Computed values

Calculations on L12 CrPd3 [No. 221] (under uniaxial strain of -0.5% in the [001] direction) with PBEsol yield a V/N of 14 Å3/atom.

Calculations on cubic LaAu4Pd [No. 216] with LDA yield an E_form of -0.5 eV atom⁻¹.

With LDA+U, we obtain for trigonal CaVZnF6 [No. 149] (biaxially strained by +3.6% in the (0001) plane) a largest on-site spin moment of 2.636 μB.

Calculations on orthorhombic V3Co6Zn2Ga [No. 71] with r²SCAN yield a D_calc of 8.470 g/cm³, a mean nearest-neighbour (NN) spacing of 2.461 Å, a unit cell dimension a of 4.028 Å, a b-axis lattice constant of 5.694 Å, a c of 12.09 Å and a mean Ga–neighbor distance (8 nearest neighbors) of 2.461 Å.